Calculated properties

r2SCAN gives Ni at the Σ5 (310)/[001] symmetric tilt GB in body-centred cubic Mo (substituting for Mo 2.1 Å from the boundary plane, one solute atom per 0.78 nm²) (remark: this method missed its lab check) a segregation energy from a substitutional site in bulk Mo (negative if bound) of -0.48 eV.
r2SCAN gives Cl at the Mo(110)/TiN(111) coincidence interface with N-terminated TiN (substituting on the most open Mo site, one solute atom per 0.98 nm², matched at 14:13 surface cells, rotated by 0.8°, TiN strained by 0.2% and -2.7%) (remark: not checked against measurements; an idealized interface, with no sites tried inside the TiN) a segregation energy from a substitutional site in bulk Mo (negative if bound) of -0.63 eV.